1. InGa2AlAs4 (P-4m2): r2SCAN+D3(BJ) computed width of the largest electronic gap close to E_F 0.881 eV, computed ε(lowest unoccupied) − ε(highest occupied) 0.881 eV
2. Ge3N4 (I-43d), neutral N interstitial, 28-atom cell: DFT-PBEsol computed width of the largest electronic gap close to E_F 0.326 eV, computed ε(lowest unoccupied) − ε(highest occupied) 0.071 eV